{"formula": "MgZnZrO4", "sg": "Imma", "xc": "r2SCAN", "rms displacement of Zr along the a axis at 298 K [Å]": 0.079, "r.m.s. amplitude of vibration of zirconium parallel to the b axis at 298 K [Å]": 0.057, "root-mean-square displacement of zirconium along the c axis at 298 K [Å]": 0.066, "rms displacement of O along the a axis at 298 K [Å]": 0.073, "r.m.s. amplitude of vibration of oxygen parallel to the b axis at 298 K [Å]": 0.072, "root-mean-square displacement of oxygen along the c axis at 298 K [Å]": 0.073}
{"formula": "CoGaRhO4", "sg": "P4_122", "xc": "r2SCAN+U", "root-mean-square displacement of cobalt along the c axis at 298 K [Å]": 0.069, "root mean square atomic displacement (Co, ⊥ c, 298 K) [Å]": 0.068, "root-mean-square displacement of gallium along the c axis at 298 K [Å]": 0.063, "root mean square atomic displacement (Ga, ⊥ c, 298 K) [Å]": 0.062, "root-mean-square displacement of rhodium along the c axis at 298 K [Å]": 0.052, "root mean square atomic displacement (Rh, ⊥ c, 298 K) [Å]": 0.052}
{"formula": "Ba2P7I", "sg": "P2_1/m", "xc": "r2SCAN+rVV10", "rms displacement of I along the a axis at 298 K [Å]": 0.115, "r.m.s. amplitude of vibration of iodine parallel to the b axis at 298 K [Å]": 0.127, "root-mean-square displacement of iodine along the c axis at 298 K [Å]": 0.114}
{"formula": "CaMg2MnSe4", "sg": "I4/mmm", "xc": "r2SCAN", "root-mean-square displacement of calcium along the c axis at 298 K [Å]": 0.100, "root mean square atomic displacement (Ca, ⊥ c, 298 K) [Å]": 0.090, "root-mean-square displacement of magnesium along the c axis at 298 K [Å]": 0.112, "root mean square atomic displacement (Mg, ⊥ c, 298 K) [Å]": 0.126, "root-mean-square displacement of manganese along the c axis at 298 K [Å]": 0.094, "root mean square atomic displacement (Mn, ⊥ c, 298 K) [Å]": 0.137}
{"formula": "Mn3GeC", "sg": "I4/mcm", "xc": "r2SCAN", "root-mean-square displacement of manganese along the c axis at 298 K [Å]": 0.066, "root mean square atomic displacement (Mn, ⊥ c, 298 K) [Å]": 0.067, "root-mean-square displacement of germanium along the c axis at 298 K [Å]": 0.065, "root mean square atomic displacement (Ge, ⊥ c, 298 K) [Å]": 0.076, "root-mean-square displacement of carbon along the c axis at 298 K [Å]": 0.073, "root mean square atomic displacement (C, ⊥ c, 298 K) [Å]": 0.067}
{"formula": "YMoB4", "sg": "Pbam", "xc": "r2SCAN", "rms displacement of Y along the a axis at 298 K [Å]": 0.053, "r.m.s. amplitude of vibration of yttrium parallel to the b axis at 298 K [Å]": 0.053, "root-mean-square displacement of yttrium along the c axis at 298 K [Å]": 0.052, "rms displacement of Mo along the a axis at 298 K [Å]": 0.043, "r.m.s. amplitude of vibration of molybdenum parallel to the b axis at 298 K [Å]": 0.042, "root-mean-square displacement of molybdenum along the c axis at 298 K [Å]": 0.044}
{"formula": "Ni2HfSnO6", "sg": "R3", "xc": "r2SCAN+U", "root-mean-square displacement of nickel along the c axis at 298 K [Å]": 0.068, "root mean square atomic displacement (Ni, ⊥ c, 298 K) [Å]": 0.064, "root-mean-square displacement of hafnium along the c axis at 298 K [Å]": 0.057, "root mean square atomic displacement (Hf, ⊥ c, 298 K) [Å]": 0.057, "root-mean-square displacement of tin along the c axis at 298 K [Å]": 0.057, "root mean square atomic displacement (Sn, ⊥ c, 298 K) [Å]": 0.054}
{"formula": "triniobium octachloride", "sg": "P-3m1", "xc": "r2SCAN+rVV10", "root-mean-square displacement of niobium along the c axis at 298 K [Å]": 0.097, "root mean square atomic displacement (Nb, ⊥ c, 298 K) [Å]": 0.077, "root-mean-square displacement of chlorine along the c axis at 298 K [Å]": 0.114, "root mean square atomic displacement (Cl, ⊥ c, 298 K) [Å]": 0.099}
{"formula": "YAg3P2S8", "sg": "C2/c", "xc": "r2SCAN", "rms displacement of Ag along the a axis at 298 K [Å]": 0.154, "r.m.s. amplitude of vibration of silver parallel to the b axis at 298 K [Å]": 0.176, "root-mean-square displacement of silver along the c axis at 298 K [Å]": 0.156, "rms displacement of Y along the a axis at 298 K [Å]": 0.118, "r.m.s. amplitude of vibration of yttrium parallel to the b axis at 298 K [Å]": 0.112, "root-mean-square displacement of yttrium along the c axis at 298 K [Å]": 0.113}
{"formula": "Mg8Mn3O11", "sg": "R-3m", "xc": "r2SCAN+U", "root-mean-square displacement of magnesium along the c axis at 298 K [Å]": 0.065, "root mean square atomic displacement (Mg, ⊥ c, 298 K) [Å]": 0.066, "root-mean-square displacement of manganese along the c axis at 298 K [Å]": 0.068, "root mean square atomic displacement (Mn, ⊥ c, 298 K) [Å]": 0.070, "root-mean-square displacement of oxygen along the c axis at 298 K [Å]": 0.067, "root mean square atomic displacement (O, ⊥ c, 298 K) [Å]": 0.067}
{"formula": "YSn2", "sg": "Cmcm", "xc": "r2SCAN", "rms displacement of Y along the a axis at 298 K [Å]": 0.083, "r.m.s. amplitude of vibration of yttrium parallel to the b axis at 298 K [Å]": 0.087, "root-mean-square displacement of yttrium along the c axis at 298 K [Å]": 0.087, "rms displacement of Sn along the a axis at 298 K [Å]": 0.092, "r.m.s. amplitude of vibration of tin parallel to the b axis at 298 K [Å]": 0.112, "root-mean-square displacement of tin along the c axis at 298 K [Å]": 0.089}
{"formula": "KCaUCl6", "sg": "P-31c", "xc": "r2SCAN+U", "root-mean-square displacement of chlorine along the c axis at 298 K [Å]": 0.229, "root mean square atomic displacement (Cl, ⊥ c, 298 K) [Å]": 0.208}